PET-MAD-S 1.6 (machine-learned potential) run on RbHSe in P21/m, No. 11 (remark: without LO-TO splitting) finished: maximum zone-center phonon frequency (no LO-TO splitting) = 2377 cm⁻¹